We ran rev-vdW-DF2 on the reaction AlCpI2* → AlI2* + (Cp)* on Al-terminated D023-ZrAl3(110) and found that its Al-C distance in the transition state (breaking bond) is 2.36 Å, its magnitude of the transition state's imaginary frequency (rigid slab) is 15 cm-1, its net Bader charge on the adsorbate in the transition state is -1.28 e and its zero-point correction to the forward barrier is -0.03 eV.